Within DFT (PBEsol), the band of the antisymmetric C-H stretch of CH3 bonded to N (the higher in wavenumber of 2 such; 2 modes per cell) at the reacting site before the step N-Hf(NH2)(NMe2)2* + NH3 → N-Hf(NH2)2(NMe2)* + HNMe2 (earlier: Hf(NMe2)4 binds at N-H and loses NMe2 as HNMe2, then NH3 replaces the grafted group's NMe2 with NH2, releasing HNMe2) on β-Si3N4(0001) with 6.0 NH2 and 6.0 NH per nm² (1.5 nm² cell) (remark: not checked against measurements) is found to have an infrared intensity (per cell, field normal to the surface) of 2.1 km/mol.
Within r²SCAN-D4/SMD//B3LYP-D4, water attack on GeH₃-OH with Ge–O bond rupture under aqueous conditions (3 further explicit waters, in pure water, associative path) (remark: this method missed its lab check) is found to have a Gibbs energy barrier at 25 °C (largest rise from the reactants or any minimum reached first) of 83.2 kJ/mol and a log10 of the Eyring rate per bond in s⁻¹ (25 °C, in pure water) of -1.8.
Within rev-vdW-DF2, the band of the Al-O stretch of O bonded to Al and Hf (mixed with the Hf-O stretch of OH bonded to Hf; one mode per cell) at the reacting site after the step Hf-O-H* + AlMe3 → Hf-O-AlMe2* + CH4 (earlier: HfCl4 binds at O-H and loses Cl as HCl, then H2O replaces the grafted group's Cl with OH, releasing HCl (three times)) on α-cristobalite SiO2(101) with 4.9 single silanols per nm² (1.6 nm² cell) (remark: such values missed their lab check in r2SCAN+rVV10; the product may have lower forms; less sure, as it couples to atoms that were held) is found to have a harmonic wavenumber of 626 cm-1.
An O atom (neighbours Ga at 1.87 Å (which has 4 O), Zn at 2.00 Å (4 O), Zn at 2.07 Å (4 O), Zn at 2.15 Å (4 O); 3.15 Å from the defect) at an O vacancy (charge +2; the missing O was bonded to 1 In, 1 Ga and 2 Zn; nearest metals Zn at 2.6 Å, In at 2.6 Å, Ga at 2.7 Å, Zn at 2.8 Å and Ga at 3.2 Å) in In-Ga-Zn oxide (amorphous, 1:1:4 metal atomic ratio) was studied in LAK ΔSCF on r²SCAN geometries (remark: not checked against measurements; a learned potential made the glass; without the cell's charged background, about 0.2 eV higher per unit of positive charge), where its core-level O 1s binding-energy shift (relative to its element's mean in the defect-free film) equals 0.70 eV.
Within rev-vdW-DF2, SiI2CH3 adsorbed on Mo/Si-terminated tetragonal MoSi2(110) is found to have a net Bader charge on the adsorbate of -0.41 e, a work function change on adsorption (one adsorbate per 1.25 nm²) of -0.06 eV and a highest harmonic wavenumber of the adsorbate of 3035 cm-1.
XeF₂ on pristine rutile-type TiO₂(110) (coverage 0.87 per nm², intact) was studied in r²SCAN+rVV10 (remark: at best metastable, as a reacted form is lower in r2SCAN+rVV10), where its deformation energy of the surface equals 0.16 eV, its deformation energy of the adsorbate equals 0.08 eV, its interaction energy of the deformed adsorbate and surface equals -1.20 eV, its nonlocal dispersion term of the adsorption energy equals -0.26 eV, its zero-point energy change on adsorption equals 0.02 eV and its highest harmonic wavenumber of the adsorbate equals 564 cm-1.
Within transition-state theory on RPBE//r²SCAN+rVV10, the reaction O-H* + (O)2SiCl2* → (O)3SiCl* + HCl (later ligand exchange; following O-H* + SiCl4 → O-SiCl3* + HCl and then O-H* + O-SiCl3* → (O)2SiCl2* + HCl; the grafted Si is bonded to two O of the surface) on hydroxylated α-Al2O3(0001), with 15.3 bridging OH per nm² (1.37 nm² cell) (remark: r2SCAN+rVV10 missed its lab check on barriers) is found to have a log10 of the rate constant of crossing the barrier in s⁻¹ (100 °C) of 8.7, a log10 of the rate constant of crossing the barrier in s⁻¹ (200 °C) of 9.6, a log10 of the rate constant of crossing the barrier in s⁻¹ (300 °C) of 10.1 and a log10 of the rate constant of crossing the barrier in s⁻¹ (400 °C) of 10.5.
Within r²SCAN+rVV10//rev-vdW-DF2, the dissociation of adsorbed BF₃ into adsorbed BF₂ and F on Pt(111) (remark: not checked against measurements) is found to have a reaction energy (each species adsorbed separately) of 1.15 eV.